Simulation summary

1. m-ZrO2, scandium dopant on a zirconium site: HSE06 (remark: the host may rearrange around Sc_Zr(+1)) M_tot (q = +1) 2 μB
2. β-Si3N4 (#176), defect pair of a phosphorus dopant on a silicon site and a silicon-on-nitrogen antisite: HSE06 (remark: P_Si–Si_N(-2) can rearrange into a lower defect; P_Si–Si_N can rearrange into a lower defect) M_tot (q = -2) 0 μB
3. HfZrO4 (Pc), Sc on Hf's site next to Ta on Hf's site, an ordered alloy: HSE06 (remark: some electrons of Sc_Hf–Ta_Hf(-4) may be the host's own) M_tot (q = -4) 0 μB
4. monoclinic HfO2 (#14), defect pair of a titanium dopant on a hafnium site and an yttrium dopant on a hafnium site: HSE06 M_tot (q = 0) 1 μB, M_tot (q = -1) 0 μB, M_tot (q = -2) 1 μB, M_tot (q = -3) 2 μB